Calculated properties

## orthorhombic PbGe (Pmma)
TM results
calculated Eg: 0.00 eV

## Ruddlesden-Popper SnBa₂O₄ (I4/mmm), +4.5% uniaxial strain along [100]
MS1 results
calculated Eg: 3.01 eV